Computed values

crystal, space group, system, functional, result
tetragonal NdCoSi3, "I4mm, no. 107", -, r2SCAN, "near-Fermi-level density of states (DOS, window half-width ≈ 0.2 eV) 0.980 states/eV per atom; spin polarization ratio near the Fermi energy 70.47 %; highest spin magnetic moment among all atomic sites 2.846 μB"
VMo2C2, R-3m, "(11-20) surface, 10.3 Å film", mBEEF, "near-Fermi-level density of states (DOS, window half-width ≈ 0.2 eV) 0.673 states/eV per atom"
trigonal V2Mo3Cr4, "P-3m1, no. 164", "(10-10) face, film 14.5 angstroms in thickness", r²SCAN+rVV10, "near-Fermi-level density of states (DOS, window half-width ≈ 0.2 eV) 0.636 states/eV per atom"
NbPd, C2/m, -, r²SCAN+SOC, "near-Fermi-level density of states (DOS, window half-width ≈ 0.2 eV) 0.717 states/eV per atom; ⟨v_F⟩ 4.234 10⁵ m/s"